First-principles data

PBE+U gives La3CrReO9 (No. 2) a mean atomic volume of 14 A^3/atom.
rev-vdW-DF2 gives Ga8TeSe4S3 (No. 156) a mean atomic volume of 24 A^3/atom.
DFT-PBEsol predicts that Sn3Si3C8 (R3m) (at 1.5 GPa) has a mean atomic volume of 12 A^3/atom.
SevenNet-l3i5 (machine-learned potential) predicts that In6AlP3As4 (No. 160) (at 3 GPa) has a mean atomic volume of 21 A^3/atom.